OH-terminated m-HfO₂(1̄11) (terminal OH: 2.3 nm⁻², bridging OH: 2.3 nm⁻²), surface Hf atom (bonded to 6 O, and to C of the adsorbate; 1.6 Å below the adsorbate-free surface's top heavy atom) beside intact adsorbed (2,4-dimethylpentadienyl)(ethylcyclopentadienyl)ruthenium, areal coverage of 0.76 per square nanometer / PBEsol ΔSCF on r2SCAN+rVV10 geometries (remark: its lab check passed, but had no case like this; less sure for a transition metal in a compound) / ΔBE(Hf 4f7/2) vs. the substrate peak: 0.14 eV
low-cristobalite SiO₂ (101) facet terminated by single silanols at 4.9/nm², Hf atom (in C7H11HfO2; bonded to 2 O and 5 C, and to O of the surface) of the adsorbed product of the step O-Hf(MeCp)2(OMe)* + H2O → O-Hf(MeCp)(OH)(OMe)* + MeCpH (earlier: Hf(MeCp)2Me(OMe) binds at O-H and loses Me as CH4), areal coverage of 0.61 per square nanometer / PBEsol ΔSCF on r2SCAN+rVV10 geometries (remark: not checked against measurements; the product may have lower forms; less sure for a transition metal in a compound) / core-level Hf 4f7/2 binding-energy shift (relative to Hf bonded to O and 11 C in gaseous Hf(MeCp)2Me(OMe)): 1.20 eV